Within r²SCAN, lanthanum tin phosphide (La4Sn2P) in C2/m is found to have a Curie–Weiss θ of 218 K.
C8H14CoO12 in P-1 was studied in r2SCAN+U+rVV10, where its Curie–Weiss θ equals -0.31 K.